1. Al segregated at the fcc Rh Σ5 (310)[001] symmetric tilt GB, substitutional (Rh replaced), solute loading 4.38 atoms per nm²: DFT-r2SCAN shortest Al-Rh distance 2.39 Å, Bader charge of the Al solute 2.10 e, expansion normal to the boundary, relative to the clean one -0.08 Å